Q: What does DFT-LDA give for a film, in (10-10) orientation, of CrTe (about 10 Å thick)?
A: The total magnetic moment per atom is 1.80 μB/atom.

Q: What does GGA-PBEsol give for CoFeCr4B4 (P4/m, No. 83)?
A: The total magnetic moment per atom is 0.23 μB/atom.

Task: estimate the r2SCAN meta-GGA result for NiPd2Co (Cmmm, No. 65).
Answer: total magnetic moment per atom 0.90 μB/atom

Task: estimate the DFT-LDA result for a film, in (110) orientation, of CeTe (about 8 Å thick).
Answer: total magnetic moment per atom 0.64 μB/atom

Task: estimate the GGA-PBEsol result for Fe2WHf (P4/mmm, No. 123).
Answer: total magnetic moment per atom 0.47 μB/atom

Q: What does LDA+U give for an isolated sheet of H2FeO2 (P-3m1, No. 164) (1 layer) (remark: doubtful: the run may have ended in a false, metastable or unconverged electronic or spin state)?
A: The total magnetic moment per atom is 0.81 μB/atom.

Q: What does r2SCAN+D3(BJ) give for GdYSb2 (R-3m)?
A: The total magnetic moment per atom is 1.75 μB/atom.

Q: What does DFT-LDA give for a film, in (110) orientation, of Ni2Pt (about 8 Å thick ({100} on the underlying cubic axes), with Fe for the outermost Pt)?
A: The total magnetic moment per atom is 0.97 μB/atom.

Task: estimate the GGA-PBEsol result for the (10-10) surface of MnFeTe2 (P-3m1) (10.6 Å film).
Answer: total magnetic moment per atom 1.26 μB/atom

Q: What does GGA-PBE give for the (10-10) surface plane of hcp Co (8.6 Å film)?
A: The total magnetic moment per atom is 1.69 μB/atom.

Task: estimate the GGA-PBEsol result for a film, in (111) orientation, of FeNi3 (about 8 Å thick, with Pd for the outermost Ni).
Answer: total magnetic moment per atom 1.07 μB/atom

Q: What does GGA-PBEsol give for the (010) surface plane of Co3Pt2PdO6 (C2/m, No. 12) (8.4 Å film)?
A: The total magnetic moment per atom is 0.14 μB/atom.

Q: What does DFT-LDA give for a film, in (001) orientation, of CaGe (about 8 Å thick, with Gd for the outermost Ca)?
A: The total magnetic moment per atom is 1.75 μB/atom.

Q: What does GGA-PBE give for a film, in (100) orientation, of VO2 (about 11 Å thick)?
A: The total magnetic moment per atom is 0.34 μB/atom.

Q: What does r2SCAN meta-GGA give for a (100) film of MgFeF4 (about 10 Å thick ({110} on the underlying tetragonal axes), with Br for the outermost F)?
A: The total magnetic moment per atom is 0.65 μB/atom.

Task: estimate the GGA-PBEsol result for Fe2Si (P-3m1, No. 164).
Answer: total magnetic moment per atom 0.67 μB/atom